Simulation summary

4H-SiC (P63mc), Mo on Si's site, 4H polytype, quasi-cubic (k) Si site, neutral, 2 unpaired electrons, 1e20 defects/cm³ by r2SCAN + T-matrix and Boltzmann transport (remark: this method missed its lab check; leaves out scattering by the defect's spin or reorientation) => lattice thermal conductivity perpendicular to the c axis at 300 K 179 W m⁻¹ K⁻¹, κph(300 K) along c 154 W m⁻¹ K⁻¹